Compound & Case & Functional & Remark & Result \\
\hline
amorphous SiO2 with 4.1 OH per nm² & reaction OH* + BuNH2 → C4H10N* + H2O (BuNH2 = butylamine), 1.45 nm² cell & HSE06-D3(BJ)//r²SCAN+rVV10 & r2SCAN+rVV10 missed its lab check on barriers; a lower path may exist; one patch of a glass that a learned potential made; the slab has a lower form & activation barrier from the adsorbed state 1.78 eV; TS energy relative to separated reactants 0.43 eV \\
Si$_{0.5}$Ge$_{0.5}$(100)-(2×1) with one F per dimer atom & etch step (*Si)2(*SiF)GeF + F(g) → (*Si)2GeF2 + *SiF• (F• breaking the Ge-Si dimer bond, from the Ge side), initial first coordination shell of one Ge: F at 1.74 Å and Si at 2.40, 2.41, 2.46 Å, in-plane cell area 1.22 nm² & HSE06-D3(BJ)//r²SCAN+rVV10 & this method missed its lab check on barriers; a barrierless path may exist; its electronic state is in doubt; one random arrangement of the alloy; semilocal DFT tends to lower or remove radicals' barriers & activation energy from the initial state 0.17 eV; TS energy relative to separated reactants -2.36 eV; reverse activation energy 0.62 eV \\
amorphous Si3N4 with 4.3 NH2 and 4.3 NH per nm² & reaction N-H* + HfCl4 → N-HfCl3* + HCl (first ligand exchange), 1.16 nm² simulation cell & RPBE//r²SCAN+rVV10 & r2SCAN+rVV10 missed its lab check on barriers; a lower path may exist; its edge-sharing tetrahedra may be unusually reactive; one patch of a glass that a learned potential made & activation energy from the adsorbed state 1.11 eV; transition state energy with respect to the isolated reactants 0.78 eV; reverse barrier from an intermediate -0.14 eV; overall energy barrier including desorption (largest rise from any state to a later one) 1.11 eV \\
hydroxylated monoclinic HfO2(-111), with 2.3 terminal OH and 2.3 bridging OH per nm² & reaction O-H* + Ru(EtCp)2 → O-Ru(EtCp)* + EtCpH (first ligand exchange), 1.31 nm² cell & HSE06-D3(BJ)//r²SCAN+rVV10 & r2SCAN+rVV10 missed its lab check on barriers; the reference surface relaxed to a lower form & activation energy from the adsorbed state 2.17 eV; transition state energy with respect to the isolated reactants 0.86 eV; barrier for the back reaction of the adsorbed products 0.31 eV; overall energy barrier including desorption (largest rise from any state to a later one) 3.18 eV \\
bare (0001) face of alpha-phase Al$_2$O$_3$ & ligand transfer O* + COCl2 → O-COCl* + Cl*, which hands Cl to a top Al atom (originally bonded to 3 O), in-plane supercell area: 1.37 nm2 & r²SCAN+rVV10 & not checked against measurements; the barrier may be largely the molecule's release from another site & activation energy from the adsorbed state 0.69 eV; TS energy relative to separated reactants -0.31 eV; reverse activation energy 2.15 eV \\
otherwise hydrogen-covered (110) surface of silicon & reaction Si3H8(g) → Si3H7* + H* (dissociative adsorption) at two bonded surface atoms (bare Si and bare Si), computational cell spanning 1.25 nm^2 & rev-vdW-DF2//r²SCAN+rVV10 & r2SCAN+rVV10 missed its lab check on barriers & activation energy from the adsorbed state 0.45 eV; E$_{TS}$ relative to the separated reactants -0.22 eV; reverse activation energy 2.12 eV; overall E$_a$ (max. rise from any state to a later state) 0.45 eV \\
Cl-terminated Ge(111) with one Cl per top-layer Ge atom & etch step (*Ge)3GeCl + Cl(g) → (*Ge)2GeCl2 + *Ge• (Cl• breaking the Ge-Ge back bond), in-plane supercell area: 1.25 nm2 & HSE06-D3(BJ)//r²SCAN+rVV10 & this method missed its lab check on barriers; a barrierless path may exist; a lower path may exist; its electronic state is in doubt; semilocal DFT tends to lower or remove radicals' barriers; the saddle may be that of another motion & barrier height above an intermediate 1.01 eV; reverse barrier from an intermediate 0.69 eV; overall activation barrier (maximum energy increase from any state to a subsequent one) 1.01 eV \\
otherwise bare Ge(001)-(2×1) & reaction SiH2* → SiH* + H* (decomposition of an adsorbed fragment; the group's H moves to a surface Ge atom that is two bonds from its site) bridging the two atoms of one dimer (Ge and Sn), 2.56 nm² simulation cell & r²SCAN+rVV10 & this method missed its lab check on barriers; the surface rearranged as it relaxed & activation energy from the start of the reaction path 1.21 eV; reverse activation energy 0.75 eV; effective energy barrier (largest climb from any state to any later state on the path) 1.21 eV \\
clean Cu(111) & reaction acetone → C3H5O* + H* (by C-H scission), 0.88 nm² periodic slab model & r²SCAN+rVV10 & this method missed its lab check on barriers & activation barrier from the adsorbed state 0.90 eV; TS energy relative to separated reactants 0.29 eV \\
clean Si(001)-2×1 having a lone phosphorus atom in the subsurface position just under the site & reaction BH3(g) → BH2* + H* (dissociative adsorption) at the two atoms of one dimer (bare Si and bare Si), 2.36 nm² simulation cell & HSE06-D3(BJ)//r²SCAN+rVV10 & r2SCAN+rVV10 missed its lab check on barriers; a higher saddle may lie on the way; its electronic state is in doubt; the saddle covers only a later part of the step & activation energy from the start of the reaction path 0.05 eV; transition state energy with respect to the isolated reactants -2.12 eV; reverse activation energy 0.05 eV \\
H/O/TiN(111) with a full O layer on the next-layer N sites and an H:O ratio of 1:3, H sitting on O & reaction Mo(MeCp)(CO)2(NO) → Mo(MeCp)(CO)(NO)* + CO (Mo(MeCp)(CO)2(NO) = dicarbonyl(methylcyclopentadienyl)(nitrosyl)molybdenum), 0.93 nm² periodic slab model & rev-vdW-DF2//r²SCAN+rVV10 & r2SCAN+rVV10 missed its lab check on barriers & activation barrier from the adsorbed state 1.80 eV; TS energy relative to separated reactants 1.00 eV \\